Calculated properties

monoclinic LuRu3O9(001) surface (P21/m), 2 O termination above 2 O and Ru2O, from the bulk band edges; DFT-HSE06; ionization potential 7.66 eV